DFT results

Task: estimate the PET-OMAD-S+D3(BJ) (machine-learned potential) result for Al₄TeSeS₂ (P3m1, No. 156).
Answer: atomic volume 23.0 A^3/atom

Q: What does DFT-r2SCAN give for TaNbAsP (Pmm2, No. 25) (under biaxial strain of -1.5% in the (001) plane)?
A: The longest As bond length in the first coordination shell is 2.609 Å and the relative change in the (001) interplanar spacing is 1.450 %.

Q: What does SevenNet-0 (machine-learned potential) give for Mo₆PtAl (P4̄m2, No. 115) (+3% uniaxial strain parallel to [100])?
A: The elastic strain energy is 14.80 meV atom⁻¹ and the uniaxial stress (tension positive) is 9.860 GPa.

Task: estimate the r2SCAN+rVV10 result for CdSnP2 (R3m).
Answer: density of states within about 0.2 eV of the Fermi energy 0.092 states/eV per atom

Q: What does rSCAN give for RhCuAl4 (I422) (-1% uniaxial strain along [110])?
A: The density of states within about 0.2 eV of the Fermi energy is 0.365 states/eV per atom.

Task: estimate the PBE0 result for ScIn₂AlO₆ (R3, No. 146).
Answer: calculated min. direct gap 4.996 eV

Q: What does DFT-PBE give for CeAu₄Si₂ (Cmmm, No. 65) (under biaxial strain of +1.5% in the (100) plane)?
A: The longest Si bond length in the first coordination shell is 2.556 Å and the relative change in the (100) interplanar spacing is -1.551 %.

Q: What does PET-OMat-S (machine-learned potential) give for zinc blende CuCl?
A: The bulk elastic modulus is 52 GPa.
In experiments on CuCl (F-43m), the bulk modulus is 39.3 GPa (sphalerite).